DFT results

RbPbI3 in Pnma by PBE => cell volume per atom 46.1 A^3/atom
orthorhombic PaO₂F in Pnma, no. 62 by the learned potential PET-MAD, at its own relaxed structure and not DFT's => MLIP-relaxed volume 12.59 A^3/atom, formation energy ΔEf with structures relaxed and evaluated by a machine-learned interatomic potential -3.932 eV atom⁻¹, MLIP energy above competing phases (MLIP-relaxed structures) 39 meV/atom
YbIn in Pm-3m by r2SCAN => calculated band gap Eg 0.00 eV
tetragonal Co₂HoGe₂ in I4/mmm, no. 139 by PBE => calculated density 9.03 g/cc, energy relative to competing phases -74 meV/atom, total density of states (TDOS) at EF 0.60 per eV per atom
monoclinic CrMn₃Li₂O₈ in C2/m, no. 12 by r²SCAN+U => net spin moment 0.50 μ_B/atom
LiHo(CN2)2 in C2/m by a learned potential, harmonic, on a structure that the potential relaxed and DFT didn't => frequency of the softest zone-centre optic mode with a machine-learning interatomic potential (negative when imaginary) 28 cm-1, ML-potential frequency of the top Gamma-point phonon excluding the LO shift 2237 cm-1, lowest cell-doubling zone-boundary phonon frequency (MLIP, imaginary modes shown as negative) 10 cm-1, most negative phonon frequency (MLIP, 0 if no imaginary modes) 0 cm-1, highest phonon frequency from a machine-learned interatomic potential 2252 cm-1, ⟨ωph⟩ (ML potential) 562 cm-1
tetragonal In₂NaRbTe₄ in P4/nbm, no. 125 by r2SCAN => calculated density 5.07 g/cc, energy relative to competing phases 18 meV/atom, E_coh 2.77 eV atom⁻¹
orthorhombic Mo₂V₃B₆ in Cmmm, no. 65 by r2SCAN => shear modulus 223 GPa, Young's modulus 539 GPa
K2Mg(CO3)2 in R-3m by r²SCAN+rVV10 => calculated smallest valence-to-conduction band separation at the same k-point 4.87 eV
tetragonal WPaRb₂O₆ in I4/mmm, no. 139 by r²SCAN+U => shear modulus 83.6 GPa
SbBr3Cl6 in C2 by HSE06 => calculated smallest valence-to-conduction band separation at the same k-point 2.53 eV
monoclinic MnCoF₆ in P2/c, no. 13 by r²SCAN+U => ΔHf -2.45 eV atom⁻¹
trigonal ThY₂CaO₆ in P-3m1, no. 164 by HSE06 => calculated smallest valence-to-conduction band separation at the same k-point 5.87 eV, calculated density 6.42 g/cc, energy relative to competing phases 112 meV/atom
orthorhombic PdTl₂KCl₅ in Imm2, no. 44 by r²SCAN+rVV10 => ΔHf -1.26 eV atom⁻¹
rhombohedral RuLiF₆ in R-3, no. 148 by HSE06 => calculated smallest valence-to-conduction band separation at the same k-point 3.68 eV
Ba2GdCu3O6 in P4/mmm by r2SCAN => calculated band gap Eg 0.11 eV
monoclinic TmNaF₄ in P2₁/m, no. 11 by r2SCAN => cell volume per atom 11.8 A^3/atom
rhombohedral LaKF₄ in R-3m, no. 166 by r2SCAN => ΔHf -3.98 eV atom⁻¹
rhombohedral KBH₃ in R-3m, no. 166 by r2SCAN => cell volume per atom 12.4 A^3/atom
rhombohedral SnPb₂Br₆ in R-3m, no. 166 by vdW-DF-cx => net spin moment 0.00 μ_B/atom
monoclinic Bi₃SnIrBr₂ in C2/m, no. 12 by PBE => calculated density 7.32 g/cc, energy relative to competing phases 16 meV/atom, E_coh 3.32 eV atom⁻¹
hexagonal RhNaS₂ in P6₃/mmc, no. 194 by r²SCAN+rVV10 => net spin moment 0.00 μ_B/atom
hexagonal TiSbI₃Cl₄ in P6₃mc, no. 186 by HSE06 => calculated band gap Eg 2.37 eV
trigonal RuMgSe₂ in P-3m1, no. 164 by r²SCAN+rVV10 => net spin moment 0.00 μ_B/atom